{"compound": "Co2NiPt", "space_group": "Cmcm", "method": "r2SCAN", "largest atom-resolved magnetic moment [μB]": 2.14, "magnetic polarization J [T]": 1.27, "magnitude of the spin polarization at the Fermi level [%]": 58, "energy gain of the FM state over the most stable alternative spin configuration [meV per magnetic atom]": 102}
{"compound": "LaSc3O6", "space_group": "Ia-3", "system": "temperature: 300, mass of: La, mass: 45.0", "method": "Boltzmann equation in PET-MAD, on a structure that the potential relaxed and DFT didn't, with La's mass set to 45", "off-diagonal share of the phonon thermal conductivity at 300 K (BTE, machine-learned force field, mass of one atomic species changed) [%]": 52.16, "relative contribution of four-phonon processes to the scattering of heat-carrying modes at 300 K, from the Boltzmann transport equation with a machine-learned potential and one element's atomic mass modified [%]": 6.3, "phonon mean free path at 50% cumulative lattice thermal conductivity at 300 K (BTE, machine-learning potential, one element's mass changed) [nm]": 6.1, "κ_lat(300 K) along the a axis from the BTE with MLIP force constants and mass substitution on one element [W/m-K]": 2.03, "lattice thermal conductivity along the b axis at 300 K from the Boltzmann transport equation using a machine-learning potential with the atomic mass of one element changed [W/m-K]": 2.03, "phonon thermal conductivity in the c direction at 300 K from the Boltzmann transport equation using a machine-learned interatomic potential, with one element's mass altered [W/m-K]": 2.03}
{"compound": "Au3MoTe3", "space_group": "Pm, #6", "method": "PBEsol", "magnetic moment [Bohr magnetons per atom]": 0.00}
{"compound": "Ag3GeS4", "space_group": "I-42m", "system": "(001) surface", "method": "r2SCAN+rVV10", "surface energy per unit area [J m-2]": 0.49}
{"compound": "Ir3Ga4Al", "space_group": "P-4n2, #118", "system": "(102) surface plane", "method": "r2SCAN", "surface energy per unit area [J m-2]": 1.86}
{"compound": "Cu3GeTa3O11", "space_group": "R-3c, #167", "method": "r2SCAN+U", "crystallographic density Dx [g/cm^3]": 8.14, "ΔE vs. competing phases [meV per atom]": 19}
{"compound": "Ba3Th3Cu6Sb8", "space_group": "R3", "method": "r2SCAN+rVV10", "volume per atom [Å³/atom]": 24.8}
{"compound": "CdInGaGeN4", "space_group": "Pc, #7", "method": "r2SCANh", "formation enthalpy [eV/atom]": -0.23}